Q: What does r2SCAN meta-GGA give for Ga4Pt2PdBa [R-3m, no. 166]?
A: The ⟨q_Bader⟩(Ba) is 1.24 e, the ⟨q_Bader⟩(Pd) is -0.40 e, the ⟨q_Bader⟩(Pt) is -1.21 e and the ⟨q_Bader⟩(Ga) is 0.40 e.